{"formula": "BaLaY4O8", "sg": "Amm2", "xc": "r²SCAN", "elastic shear modulus [GPa]": 68, "Young's modulus [GPa]": 174}
{"formula": "CsNi2Si2", "sg": "I4/mmm", "xc": "r²SCAN", "elastic shear modulus [GPa]": 12, "Young's modulus [GPa]": 33}